First-principles data

HfZr2CN2 (001) (Immm), 9.8 Å slab
functional: DFT-r2SCAN
remark: doubtful: it includes the strain energy of another functional's geometry
surface energy γ: 2.5 J m⁻²

face-centered cubic tin (001), 9.5 Å slab
functional: DFT-PBEsol
surface energy γ: 0.4 J m⁻²
experimental value: Sn (I41/amd): mean surface energy = 0.68 J/m² (at the melting point)

lautite (CuAsS) (Pnma), (010) surface, 7.7 Å slab
functional: DFT-r2SCAN
remark: doubtful: it includes the strain energy of another functional's geometry
surface energy γ: 0.5 J m⁻²

indium gallium aluminum antimonide InGaAlSb3 (Imm2), (010) surface, 4.4 Å slab
functional: DFT-PBEsol
surface energy γ: 0.5 J m⁻²